Crystal; Symmetry; Theory; Result
orthorhombic NiCO3; Pna2_1, no. 33; r2SCAN+U; mean spins with what they induce (Ni) 2 μB
monoclinic PtNb2Si2; C2/m, no. 12; r2SCAN meta-GGA; "interband ε2 (3 eV) 16; interband ε2 (5 eV) 11"
hexagonal VTaGe; P-62m, no. 189; r2SCAN meta-GGA; "field gradient Vzz (Ta) 12.1 ×10²¹ V/m²; field gradient's asymmetry (Ta) 0.61; quadrupole coupling size (Ta) 931 MHz; highest NQR line (Ta) 192 MHz; field gradient Vzz (V) 2.19 ×10²¹ V/m²; field gradient's asymmetry (V) 0.37"
rhombohedral BiSr3O6; R-3, no. 148; r2SCAN meta-GGA; site moments (O) 0.16 μB
C14H11F6N2OP; P-1; r2SCAN+rVV10 shifted to the HSE06 gap; "refractive index at long wavelengths 1.81; electronic permittivity 3.27; refractive index at 589 nm 1.95; birefringence at long wavelengths 0.618; birefringence at 589 nm 0.877; onset of direct absorption at 1 per μm 2.91 eV"
Y4Ru2In5; P2/m; r2SCAN meta-GGA; "wavelength (dip in reflectance) 410 nm; reflectance (dip in reflectance) 45 %"
BaAg2GaAl; Imm2; r2SCAN meta-GGA; "quadrupole coupling size (Ga) 17.6 MHz; highest NQR line (Ga) 8.82 MHz; field gradient Vzz (Al) 1.18 ×10²¹ V/m²; field gradient's asymmetry (Al) 0.34; quadrupole coupling size (Al) 4.18 MHz; highest NQR line (Al) 1.23 MHz"
cubic AuV3C; Pm-3m, no. 221; r2SCAN meta-GGA; states at Fermi level with spin-orbit coupling 0.32 per eV per atom